crystal & symmetry & system & theory & remark & volume per atom [Å3/atom] \\
\hline
In4Te2SeS & P3m1 & -0.5% biaxial strain in the (0001) plane & CHGNet 0.3.0+D3(BJ) (machine-learned potential) & doubtful: it relaxed to a cell whose proportions differ from the given one's by over 8% & 31 \\
ordered ZnS$_{0.5}$Se$_{0.5}$ & P3m1, No. 156 & -1.5% equibiaxial strain in (0001) & PET-MAD-S 1.6 (machine-learned potential) & - & 21 \\
HfTiN & Cmmm, No. 65 & - & PET-OMat-S (machine-learned potential) & - & 14 \\
In$_{2}$Ga$_{2}$Al$_{3}$As$_{7}$ & I$\bar{4}$m2, No. 119 & - & PBEsol & - & 24 \\